Task: estimate the DFT-r2SCAN result for cubic Ni2Sc in Fd-3m.
Answer: Sc RMS displacement per axis at 298 K 0.087 Å and Ni RMS displacement per axis at 298 K 0.076 Å